Crystal & Case & Theory & Remark & EA (bulk band edge, mean of both faces) [eV] \\
\hline
substrate-free ZrO$_{2}$ film 6 cation layers thick, cut parallel to the (001) plane of the tetragonal P42/nmc crystal & indexed on a 3.6 × 3.6 × 5.2 Å cell, with 2 × (O added as a peroxide) on each face per 26 Å² cell & r²SCAN+rVV10 & not checked against measurements; the k-mesh can miss a band edge & 3.76 \\
free-standing ($\bar{1}$11) slab of monoclinic (P21/c) Hf$_{0.5}$Zr$_{0.5}$O$_{2}$ with 3 cation layers & Hf and Zr in alternate planes, in-plane lattice relaxed, with areas as cut, bare & r²SCAN+rVV10 & not checked against measurements; the k-mesh can miss a band edge & 2.94 \\
free-standing (010) slab of monoclinic (P21/c) HfO$_{2}$ with 12 cation layers & bare & r²SCAN+rVV10 & not checked against measurements; the k-mesh can miss a band edge & 3.69 \\